Within HISS, C interstitial near the interface of SiO2 on both c-plane faces of 4H-SiC (model no. 3) (5.0 Å into the amorphous SiO2 from interface 2, the C face, (000-1), of 4H-SiC against SiO2, bonded to 1 O + 1 Si at charge +2, bonded to 1 O + 2 Si at charge -2) (remark: one site in one model; a metastable level in HSE06; includes a wider rearrangement of the stack; not converged with the cell's size; the same calculation in HSE06 missed its lab check) is found to have a transition level above valence band of 4H-SiC (+2/+1) of 0.64 eV.